{"formula": "monoclinic Ga2O3", "case": "In_Ga-Zn_Ga", "xc": "PBE0", "binding energy (positive if they attract) (In_Ga(0) + Zn_Ga(+1) → In_Ga–Zn_Ga(+1)) [eV]": -0.06, "binding energy (positive if they attract) (In_Ga(0) + Zn_Ga(0) → In_Ga–Zn_Ga(0)) [eV]": -0.03, "binding energy (positive if they attract) (In_Ga(0) + Zn_Ga(-1) → In_Ga–Zn_Ga(-1)) [eV]": 0.01}
{"formula": "tetragonal Hf1 O4 Si1", "sg": "I41/amd, No. 141", "case": "Ti_Hf-Vac_Si", "xc": "PBE0", "remark": "the host may rearrange around Ti_Hf–v_Si(-5); Ti_Hf–v_Si(-5) may not be converged; Ti_Hf–v_Si can rearrange into a lower defect; v_Si(-4) may not be converged; v_Si can rearrange into a lower defect", "binding energy (positive if they attract) (Ti_Hf(-1) + v_Si(-4) → Ti_Hf–v_Si(-5)) [eV]": -0.89}
{"formula": "ferroelectric orthorhombic HfO2", "case": "La_Hf-Si_Hf", "xc": "PBE0", "remark": "the host may rearrange around La_Hf–Si_Hf(+2); the host may rearrange around La_Hf(+1)", "binding energy (positive if they attract) (La_Hf(+1) + Si_Hf(+1) → La_Hf–Si_Hf(+2)) [eV]": 0.51}
{"formula": "monoclinic ZrO2", "sg": "P21/c, No. 14", "case": "Ca_Zr-Y_Zr", "xc": "DFT-HSE06", "remark": "the host may rearrange around Ca_Zr–Y_Zr(0); the host may rearrange around Ca_Zr(0)", "binding energy (positive if they attract) (Ca_Zr(0) + Y_Zr(0) → Ca_Zr–Y_Zr(0)) [eV]": 0.82}